Relaxed structures from a DFT study of C on Se's site beside C on Se's site in the same plane in free-standing monolayer 2H-WSe2

They can include metastable forms and reference structures, such as a clean host or a free molecule. Learned potentials proposed many of the starting structures, and made any amorphous part.

A slab (C2Se70W36, charge -2), relaxed in rev-vdW-DF2:
108
Lattice="19.8263 0 0 -9.9132 17.1701 0 0 0 19" pbc="T T F"
Se 0.038 1.883 7.627
Se -1.656 4.815 7.629
Se 3.338 1.906 7.909
Se 16.508 1.899 7.92
Se 1.658 4.773 7.896
Se 14.866 4.762 7.946
Se -3.309 7.646 7.939
Se 0.015 7.663 7.909
Se -8.252 16.204 7.939
Se 8.253 16.217 7.946
Se 6.623 1.904 7.986
Se 9.911 1.908 8.01
Se 13.199 1.896 7.975
Se 4.964 4.771 7.981
Se 8.261 4.77 8.016
Se 11.562 4.765 8.003
Se 3.309 7.637 7.982
Se 6.609 7.631 8.016
Se 9.909 7.628 8.019
Se 13.211 7.63 7.986
Se -4.956 10.501 7.984
Se -1.649 10.512 7.965
Se 1.656 10.507 7.986
Se 4.957 10.493 8.015
Se 8.256 10.49 8.019
Se 11.565 10.492 8.01
Se 9.909 13.348 7.985
Se -6.601 13.351 7.983
Se -3.299 13.358 7.994
Se 0.004 13.36 8
Se 3.303 13.352 8.01
Se 6.603 13.354 8.002
Se -4.939 16.21 7.965
Se -1.646 16.217 8
Se 1.646 16.213 8.005
Se 4.937 16.206 7.974
W 0 0.155 9.544
W 1.554 2.799 9.511
W -1.539 2.927 9.479
W -3.173 5.646 9.543
W -0.103 5.672 9.511
W 3.308 0.014 9.608
W 16.519 0.011 9.619
W 4.95 2.858 9.643
W 14.879 2.854 9.619
W 3.276 5.707 9.627
W -4.956 8.584 9.647
W -1.637 8.582 9.609
W 1.646 8.582 9.642
W -8.262 14.308 9.646
W 6.604 -0.001 9.668
W 9.912 0 9.687
W 13.221 0.002 9.67
W 8.254 2.856 9.688
W 11.576 2.856 9.681
W 6.596 5.716 9.687
W 9.919 5.716 9.695
W 13.237 5.719 9.656
W 4.944 8.578 9.687
W 8.258 8.583 9.7
W 11.573 8.58 9.686
W -3.298 11.443 9.664
W -0.003 11.444 9.668
W 3.297 11.443 9.688
W -6.597 11.453 9.676
W 6.605 11.455 9.695
W 9.913 11.455 9.685
W -4.957 14.317 9.664
W -1.651 14.309 9.679
W 1.651 14.308 9.687
W 4.957 14.321 9.68
W 8.267 14.326 9.655
C -1.63 4.712 10.449
C -0.039 1.957 10.451
Se 16.657 1.985 11.219
Se 1.503 4.684 11.235
Se 3.202 1.935 11.267
Se 13.259 1.917 11.343
Se 4.903 4.751 11.333
Se 14.982 4.757 11.283
Se -3.257 7.547 11.262
Se -0.027 7.531 11.267
Se 3.262 7.594 11.332
Se 13.25 7.618 11.344
Se -4.94 10.476 11.347
Se -1.651 10.454 11.331
Se -6.615 13.377 11.347
Se -3.311 13.351 11.348
Se 9.918 13.388 11.344
Se -4.99 16.237 11.331
Se 4.985 16.247 11.343
Se -8.312 16.298 11.262
Se 8.307 16.319 11.281
Se 6.576 1.905 11.351
Se 9.918 1.91 11.365
Se 8.252 4.764 11.369
Se 11.601 4.766 11.358
Se 6.593 7.622 11.372
Se 9.922 7.628 11.373
Se 1.634 10.466 11.351
Se 4.948 10.488 11.369
Se 8.262 10.502 11.372
Se 11.576 10.499 11.358
Se -0.004 13.344 11.359
Se 3.308 13.358 11.364
Se 6.624 13.387 11.358
Se -1.664 16.218 11.359
Se 1.661 16.221 11.362
